Calculated properties

DFT (PBEsol) gives CaAlPO in P6_3mc, hexagonal an elastic constant C13 of 49.61 GPa, an elastic constant C33 of 119.8 GPa, an elastic constant C44 of 47.33 GPa, a Poisson's ratio (Hill average) of 0.255, a longitudinal speed of sound in a polycrystal of 7.253 km/s and a transverse speed of sound in a polycrystal of 4.157 km/s.
HSE06 hybrid DFT predicts that Ag2ZnPbS4 in I-42m, tetragonal (at p = 3 GPa) has a volume of 22.8 Å³ per atom.
HSE06+D3 gives BiHBr2 in P6_3/mmc, hexagonal (lattice fixed to that of YHBr2) a calculated smallest direct gap of 1.433 eV.
SOGGA predicts that Ir7Zn in Fm-3m (remark: doubtful) has a density of states within about 0.2 eV of the Fermi level of 0.750 states/eV per atom.
r2SCAN meta-GGA gives In4SbAs5 in Imm2, orthorhombic (remark: without LO-TO splitting) a highest zone-center phonon frequency of 221 cm⁻¹.
r²SCAN+rVV10 gives ZrWS3Se in P3m1, trigonal (remark: without LO-TO splitting) a highest zone-center phonon frequency of 380 cm⁻¹.
r²SCAN+rVV10 gives PtO2F2 in P-1, triclinic a lowest optical phonon at the zone centre (negative if imaginary) of 114.6 cm⁻¹.
r2SCAN meta-GGA gives W in Pm-3n, cubic (+1% [110] uniaxial strain, lateral dimensions fixed) a mean distance to the nearest neighbour of 2.608 Å, a shortest distance from W to its first shell of neighbours of 2.527 Å and a longest distance from W to its first shell of neighbours of 3.117 Å.
PBEsol+DMFT predicts that CaMnF6 in R-3, rhombohedral has a largest lasting moment of a d shell in the paramagnet of 2.940 μB and a largest instantaneous moment of a d shell of 3.090 μB.
PET-OMat-S (machine-learned potential) gives MoWO6 in P-1, triclinic a volume of 14.0 Å³ per atom.
DFT (PBEsol) gives Mg3Zn5S5Te3 in P3m1, trigonal a formation energy of -0.80 eV per atom.
HSE06 hybrid DFT gives TaCu2In in Fm-3m, cubic (+2% (110) biaxial strain) (remark: without LO-TO splitting) a highest zone-center phonon frequency of 187 cm⁻¹.
r2SCAN meta-GGA gives SrAc2S2H4 in I4/mmm (remark: without LO-TO splitting) a highest zone-center phonon frequency of 1039 cm⁻¹.
SOGGA predicts that WIr3O8 in R-3, rhombohedral has a density of states within about 0.4 eV of the Fermi level of 0.327 states/eV per atom.
Experimentally, AgInTe2 (I-42d) has a smallest direct gap of 1.12 eV (300 K, absorption). DFT-LDA gives AgInTe2 in I-42d, tetragonal (remark: doubtful: the gap is so narrow that the bands may be crossed or inverted) a calculated smallest direct gap of 0.055 eV.
AM05 predicts that CdHgZn2Te4 in P3m1, trigonal (remark: doubtful: the gap is so narrow that the bands may be inverted) has a mean electron effective mass of 0.03 electron masses.